chd adsorbed on Mo(110) precovered with 2.9 (CH3)3CN per nm², 1.75 nm² cell, chd: 1,3-cyclohexadiene by RPBE//rev-vdW-DF2 (remark: the same calculation in rev-vdW-DF2 missed its lab check on clean surfaces) => adsorption energy (negative values indicate binding) 1.33 eV
HF on the Si-terminated TiSi2(111) slab (Strukturbericht C54, initial F adatom density 15.4 per nm²), supercell area of 1.36 nm² by rev-vdW-DF2 (remark: this method missed its lab check on clean surfaces; the surface itself rearranges; the layer rearranges into a lower form than its reference; the layer has a lower arrangement that the search missed; may include a further rebuilding of the surface) => adsorption energy (negative values indicate binding) -0.33 eV, E_ads − E_ads(clean surface), positive if weaker -0.12 eV
Cp2Ru on the clean NiO(100) surface, undissociated, 0.73 molecules/nm² by RPBE-D3//r2SCAN+rVV10 (remark: not checked against measurements; no Hubbard U) => E_ads (negative for stable adsorption) -0.70 eV
iPrOH adsorbed on hydroxylated monoclinic HfO2(-111), with 2.3 terminal OH, 2.3 bridging OH and 2.3 H2O per nm², undissociated, 0.76 molecules/nm² by r2SCAN+rVV10 (remark: not checked against measurements) => E_ads (negative for stable adsorption) -1.30 eV
RhCl(PF3)2 adsorbed on Rh(211) precovered with 5.6 Al per nm², 1.78 nm² cell by optB88-vdW//rev-vdW-DF2 (remark: the same calculation in rev-vdW-DF2 missed its lab check on clean surfaces; an adsorbed state may be short-lived; it may split as it lands) => adsorption energy (negative values indicate binding) -3.91 eV
MoO2Br2 adsorbed on Si-terminated Mo3Si(110) precovered with 11.8 O per nm², supercell area of 1.35 nm² by optB88-vdW//rev-vdW-DF2 (remark: the same calculation in rev-vdW-DF2 missed its lab check on clean surfaces; the surface itself rearranges; the layer rearranges into a higher form than its reference, and a lower one may exist; the layer has a lower arrangement that the search missed) => adsorption energy (negative values indicate binding) -2.30 eV
Al(CH3)2Cl adsorbed on the I-precovered (5.2 nm⁻²), Al/Sc-terminated Al3Sc(111) surface, supercell area of 1.16 nm² by r2SCAN+rVV10//rev-vdW-DF2 (remark: the same calculation in rev-vdW-DF2 missed its lab check on clean surfaces; the layer rearranges into a higher form than its reference, and a lower one may exist) => adsorption energy (negative values indicate binding) -0.97 eV
MoCl4 adsorbed on (112)-oriented, Si-terminated tetragonal MoSi2 after prior adsorption of 5.6 I atoms/nm², supercell area of 1.24 nm² by r2SCAN+rVV10//rev-vdW-DF2 (remark: the same calculation in rev-vdW-DF2 missed its lab check on clean surfaces; the surface itself rearranges; the layer rearranges into a higher form than its reference, and a lower one may exist; the search may have missed a lower arrangement of the layer) => adsorption energy (negative values indicate binding) -0.63 eV